Simulation summary

Compound & Space group & Case & Theory & Remark & E_surf [J m-2] \\
\hline
Cd2Zn2Se3Te(010) slab & Cm & 4.2 Å film & PBEsol & - & 0.23 \\
beta1-Cu3Al(110) slab & Fm-3m & 6.2 Å film & EAM (force field) & - & 1.31 \\
TiSi & Cmmm & (010) surface, 8.4 Å film & LDA & doubtful: it includes the strain energy of another functional's geometry & 1.50 \\
M'-YTaO4 & P2/c & (010) surface, 16.3 Å film & PW91 & doubtful: it includes the strain energy of another functional's geometry & 0.56 \\
GaN (gallium nitride) & - & (10-10) slab, 11.0 Å film & r2SCAN & doubtful: it includes the strain energy of another functional's geometry & 2.03 \\
AlN & F-43m & (110) surface, 6.2 Å film & PBE & doubtful: it includes the strain energy of another functional's geometry & 2.23 \\
Cd2PCl(11-20) slab & P3m1 & 6.5 Å film & PBE+D3(BJ) & doubtful: it includes the strain energy of another functional's geometry & 0.37 \\
BiNbTe4 & Pmn21 & (100) surface, 3.8 Å film & PET-OMAD-S (machine-learned potential) & - & 0.26 \\
HfTi2N3(110) slab & I4/mmm & 8.7 Å film & PET-OMat-S (machine-learned potential) & - & 1.12 \\
hexagonal vanadium disilicide(0001) slab & - & 8.4 Å film & PET-OMat-S (machine-learned potential) & - & 1.99 \\
Sn2ZnO3 & C2/m & (100) surface, 8.9 Å film & LDA & doubtful: it includes the strain energy of another functional's geometry & 0.58 \\
MgCd3Se2Te2(11-20) slab & P3m1 & 6.8 Å film & PBE & - & 0.23 \\
Li2Sn5(100) slab & P4/mbm & 15.3 Å film & PBEsol & - & 0.57 \\
YAuGe(11-20) slab & P6_3mc & 4.4 Å film & PBEsol & - & 1.39 \\
K2PtSi2(11-20) slab & P-3m1 & 8.6 Å film & PBEsol & doubtful: it includes the strain energy of another functional's geometry & 0.22 \\
In2CS(11-20) slab & R3m & 11.5 Å film & r2SCAN & - & 0.87 \\